HSE06 gives Zn/Zr co-substituted wurtzite AlN with cation-site fractions of 16.7% Zn and 16.7% Zr (stress-free, one quasi-random Al32Zn8Zr8N48 cell, single domain) (remark: not checked against measurements) an elastic constant C$_{11}$ of 315 GPa, an elastic constant C$_{12}$ of 142 GPa, an elastic constant C$_{13}$ of 122 GPa, an elastic constant C$_{33}$ of 259 GPa and an elastic constant C$_{44}$ of 95 GPa.